Computed values

monoclinic ZrO2(0 1 0) surface, 10.5 Å slab by HSE06@PBE => conduction band minimum below the vacuum level 1.33 eV; vs expt.: ZrO2 (phase not stated): electron affinity = 2.07 eV
LiCaGaAs2 (lithium calcium gallium arsenide) in P3m1, (11-20) slab, 8.3 Å slab by HSE06 => calculated Eg^dir 1.304 eV
TaWMo2Si8 in Cmm2 by PBE (remark: doubtful: it includes the strain energy of another functional's geometry) => formation enthalpy -0.41 eV/atom
ordered W0.5Mo0.5N in P3m1, O at the N position (site 4 of 4), sublattice concentration 1/16 by LDA => lattice constant a 2.818 angstrom, unit-cell parameter c 11.36 angstrom, doped-site bond distance d_avg, averaged over the 6 nearest neighbours 2.193 angstrom, volume change per atom 0.256 %